{"compound": "Tl2S3", "space_group": "Cc", "system": "(111) surface", "method": "r²SCAN+rVV10", "surface energy per unit area [J/m^2]": 0.32}
{"compound": "P", "space_group": "C2/m", "system": "(021) surface", "method": "r²SCAN+D4", "surface energy per unit area [J/m^2]": 0.14}
{"compound": "Fe₅Co(101) surface", "space_group": "Cmmm, no. 65", "method": "r2SCAN", "surface energy per unit area [J/m^2]": 2.72}
{"compound": "LaSiTe₃(102̄) surface", "space_group": "P2₁/c, no. 14", "method": "r²SCAN+rVV10", "surface energy per unit area [J/m^2]": 0.45}